Simulation summary

At the r2SCAN+rVV10 level, Y₅I₈ (space group C2/m) shows a maximum atomic magnetic moment μ_max of 0.31 μB, a saturation magnetic polarisation Js of 0.01 T, an abs((N_↑ − N_↓)/(N_↑ + N_↓)) at EF of 13 % and a lowest energy among non-FM spin configurations, referenced to FM of -24 meV per magnetic atom. At the r2SCAN+rVV10 level, RbCrI₃ (space group C2/c) shows a maximum atomic magnetic moment μ_max of 3.67 μB, a saturation magnetic polarisation Js of 0.00 T and a lowest energy among non-FM spin configurations, referenced to FM of -10 meV per magnetic atom. According to DFT (r2SCAN), Co₂AlSi (space group Fm3̄m) has a maximum atomic magnetic moment μ_max of 0.74 μB, a saturation magnetic polarisation Js of 0.33 T, an abs((N_↑ − N_↓)/(N_↑ + N_↓)) at EF of 56 % and a lowest energy among non-FM spin configurations, referenced to FM of 59 meV per magnetic atom. At the DFT (r2SCAN) level, Ta₂HSe₄ (space group R3m) (remark: the magnetic order is undecided) shows a maximum atomic magnetic moment μ_max of 0.38 μB, a saturation magnetic polarisation Js of 0.06 T, an abs((N_↑ − N_↓)/(N_↑ + N_↓)) at EF of 40 % and a lowest energy among non-FM spin configurations, referenced to FM of 0.0 meV per magnetic atom.